{"formula": "low-density amorphous structure of InGaZnO4 at 4.75 grams per cubic centimetre", "case": "In atom (bonded to 4 O; 3.86 Å from the defect) at an O vacancy (charge 0; the missing O was bonded to 3 In; nearest metals In at 1.8 Å, In at 1.9 Å, In at 2.3 Å, Ga at 3.2 Å and Zn at 3.6 Å)", "xc": "HSE06 on r²SCAN geometries", "remark": "such values missed their lab check, which had only other elements; a learned potential made the glass", "quadrupole coupling C_Q of ¹¹⁵In [MHz]": -122}
{"formula": "a-InGaZnO (In:Ga:Zn = 1:1:4)", "case": "In atom (bonded to 4 O; to 5 O without the defect; 2.41 Å from the defect) at an O vacancy (charge 0; the missing O was bonded to 1 In, 1 Ga and 2 Zn; nearest metals Ga at 1.6 Å, Zn at 1.7 Å, In at 2.4 Å, Zn at 2.6 Å and Zn at 3.3 Å)", "xc": "DFT-r2SCAN", "remark": "such values missed their lab check, which had only other elements; a learned potential made the glass", "quadrupole coupling C_Q of ¹¹⁵In [MHz]": -201, "field-gradient asymmetry η": 0.35}
{"formula": "a-InGaZnO (In:Ga:Zn = 4:2:3)", "case": "In atom (bonded to 5 O at 2.08 to 2.25 Å), undefected host, quenched structure no. 5", "xc": "DFT-r2SCAN", "remark": "such values missed their lab check, which had only other elements; a learned potential made the glass", "quadrupole coupling C_Q of ¹¹⁵In [MHz]": 333, "field-gradient asymmetry η": 0.35}
{"formula": "a-InGaZnO (In:Ga:Zn = 5:1:3)", "case": "In atom (bonded to 5 O; 2.69 Å from the defect) at an O vacancy (charge +2; the missing O was bonded to 3 In and 1 Zn; nearest metals In at 2.3 Å, In at 2.7 Å, Zn at 2.7 Å, In at 2.8 Å and In at 3.4 Å)", "xc": "HSE06 on r²SCAN geometries", "remark": "such values missed their lab check, which had only other elements; a learned potential made the glass; includes a lasting rearrangement of the glass", "quadrupole coupling C_Q of ¹¹⁵In [MHz]": -120}
{"formula": "amorphous indium-gallium oxide (3:1 In:Ga)", "case": "In atom (bonded to 6 O; 2.82 Å from the defect) at interstitial H (charge +1; as a hydroxyl; nearest metals In at 2.6 Å, In at 2.6 Å, Ga at 2.8 Å, In at 2.8 Å and In at 3.2 Å)", "xc": "DFT-r2SCAN", "remark": "such values missed their lab check, which had only other elements; a learned potential made the glass; includes a lasting rearrangement of the glass", "quadrupole coupling C_Q of ¹¹⁵In [MHz]": 266, "field-gradient asymmetry η": 0.49}
{"formula": "amorphous form of In2O3", "case": "In atom (bonded to 4 O; 2.96 Å from the defect) at an O vacancy (charge +2; the missing O was bonded to 4 In; nearest metals In at 2.1 Å, In at 2.2 Å, In at 2.9 Å, In at 3.0 Å and In at 3.9 Å)", "xc": "LAK on r²SCAN geometries", "remark": "such values missed their lab check, which had only other elements; a learned potential made the glass", "quadrupole coupling C_Q of ¹¹⁵In [MHz]": -286}
{"formula": "a-InGaZnO (In:Ga:Zn = 10:1:1)", "case": "In atom (bonded to 6 O; 3.98 Å from the defect) at interstitial H (charge -1; as H on metal; nearest metals In at 1.9 Å, In at 1.9 Å, In at 2.4 Å, Zn at 2.7 Å and In at 3.0 Å)", "xc": "LAK on r²SCAN geometries", "remark": "such values missed their lab check, which had only other elements; a learned potential made the glass; usually not the lowest form at this charge; the sign means little, as η is near 1", "quadrupole coupling C_Q of ¹¹⁵In [MHz]": -112}
{"formula": "amorphous In-Ga-Zn oxide (In:Ga:Zn = 3:1:2)", "case": "In atom (neighbours O at 2.04, 2.15, 2.16 and 2.29 Å; H at 1.85 Å; nearest metal In at 3.22 Å; 1.85 Å from the defect) at an O vacancy holding one H (charge +1; as H on metal; the missing O was bonded to 2 In, 1 Ga and 1 Zn; nearest metals In at 2.0 Å, In at 2.2 Å, Ga at 2.3 Å, Zn at 2.9 Å and Ga at 3.3 Å)", "xc": "LAK on r²SCAN geometries", "remark": "such values missed their lab check, which had only other elements; a learned potential made the glass", "quadrupole coupling C_Q of ¹¹⁵In [MHz]": 163, "field-gradient asymmetry η": 0.38}
{"formula": "amorphous indium-gallium oxide (2:1 In:Ga)", "case": "In atom (bonded to 6 O at 2.07 to 2.25 Å), undefected host, quenched structure no. 2", "xc": "DFT-r2SCAN", "remark": "such values missed their lab check, which had only other elements; a learned potential made the glass", "quadrupole coupling C_Q of ¹¹⁵In [MHz]": -244, "field-gradient asymmetry η": 0.25}